According to GGA-PBE, MgCd3Ag4 [Im-3m] has a heat of formation of -0.11 eV/atom.